Computed values

| Compound | Space group | System | Theory | Remark | Result |
|---|---|---|---|---|---|
| Co4PdPt3 | #65 | Ni replacing Pt (next to 8 Co, 2 Pd and 2 Pt), doped with 16.7% nickel | GGA-PBE | - | DOS within ~0.4 eV of EF 1.159 states/eV per atom; spin polarization around the Fermi energy -63.81 %; cell spin magnetic moment 17.97 μB; largest on-site spin moment 1.873 μB |
| AgW3 | #10 | neutral Ag-on-W antisite defect (site 2 of 2), supercell size: 24 atoms | GGA-PBE | - | DOS within ~0.4 eV of EF 0.634 states/eV per atom |
| PtSeTe | #156 | neutral missing Te atom, supercell size: 27 atoms | GGA-PBE | - | DOS within ~0.4 eV of EF 0.411 states/eV per atom |
| Hf2InC MAX phase | P63/mmc | Zn substituting for In, 1 in 8 | GGA-PBEsol | - | DOS within ~0.4 eV of EF 0.319 states/eV per atom |
| ordered Ga0.25Al0.75 | #65 | - | DFT-LDA | - | DOS within ~0.4 eV of EF 0.394 states/eV per atom |
| HfZrTiN3 | C2 | B substituting for N (site 2 of 3), 1 in 15 | GGA-PBEsol | - | DOS within ~0.4 eV of EF 0.364 states/eV per atom |
| ordered Sn0.1Ge0.9 | #8 | - | GFN1-xTB (tight binding) | - | DOS within ~0.4 eV of EF 0.076 states/eV per atom |
| AuMnSn | F-43m | neutral Au vacancy, 24-atom cell | r2SCAN meta-GGA | - | DOS within ~0.4 eV of EF 0.329 states/eV per atom; spin polarization around the Fermi energy 14.34 %; largest on-site spin moment 4.255 μB |
| CuPSr | #194 | - | optB88-vdW | - | DOS within ~0.4 eV of EF 0.116 states/eV per atom |
| TiNbSiGe | Cm | - | GGA-PBEsol | - | DOS within ~0.4 eV of EF 0.503 states/eV per atom |
| Ni2SiZn3 | #227 | neutral N in an interstitial position, supercell size: 24 atoms | GGA-PBEsol | - | DOS within ~0.4 eV of EF 0.356 states/eV per atom |
| BiO3Ru | #161 | - | r²SCAN+rVV10 | - | DOS within ~0.4 eV of EF 0.660 states/eV per atom |
| MoNbS4 | - | nanosheet | GGA-PBE | doubtful | DOS within ~0.4 eV of EF 0.456 states/eV per atom |
| CeLaSb2Te2 | #99 | - | GGA-PBEsol | doubtful | DOS within ~0.4 eV of EF 1.013 states/eV per atom; spin polarization around the Fermi energy 50.73 % |
| ordered MgAl0.5In0.5 | #10 | - | DFT-LDA | - | DOS within ~0.4 eV of EF 0.392 states/eV per atom; energy relative to the composition-weighted average of MgAl and MgIn in their R-3m forms 21.11 meV per atom |
| Co2Fe2Ni3Pt | #99 | - | GGA-PBE | - | DOS within ~0.4 eV of EF 0.845 states/eV per atom; spin polarization around the Fermi energy -49.97 %; largest on-site spin moment 2.914 μB |
| rutile O2Ru | - | neutral C in an interstitial position, supercell size: 24 atoms | vdW-DF-cx | - | DOS within ~0.4 eV of EF 0.514 states/eV per atom |
| CdPd7Si4 | Cm | middle pair | r2SCAN meta-GGA | doubtful: the cells may differ in a second way, such as a distortion that only some of them made, so their differences needn't come from the stated change | DOS within ~0.4 eV of EF 0.291 states/eV per atom; pair association energy (negative favors association) -0.884 eV |
| AlHfN3Zr | #5 | - | DFT-LDA | - | DOS within ~0.4 eV of EF 0.246 states/eV per atom |
| C11b AlCr2 | #139 | Si replacing Al, doped with 20% silicon | GGA-PBE | - | DOS within ~0.4 eV of EF 0.743 states/eV per atom |
| CHfNZr | #160 | Se replacing N, 1/7 substitution | GGA-PBE | - | DOS within ~0.4 eV of EF 0.259 states/eV per atom |
| ZrTiGe2Si2 | C2 | - | r2SCAN meta-GGA | - | DOS within ~0.4 eV of EF 0.336 states/eV per atom |
| ordered WGe0.5Si1.5 | #10 | Sb replacing Ge, 1/4 substitution | rev-vdW-DF2 | - | DOS within ~0.4 eV of EF 0.191 states/eV per atom |
| Ag5CuSn2 | #25 | Ge replacing Sn (site 1 of 2), doped with 12.5% germanium | PW91 | doubtful | DOS within ~0.4 eV of EF 0.275 states/eV per atom |